At the rVV10 level, Nb3SeS8 (C2/m) shows an atomic volume of 20.6 Å³/atom. At the r2SCAN level, CsVS2 (C2/c) shows an atomic volume of 31.9 Å³/atom. At the MACE-MPA-0+D3(BJ) (machine-learned potential) level, CsTiO6I (P312) (-2% biaxial strain in the (0001) plane) shows an atomic volume of 17.3 Å³/atom. At the rev-vdW-DF2 level, TaWSe2Te2 (P3m1) shows an atomic volume of 24.5 Å³/atom.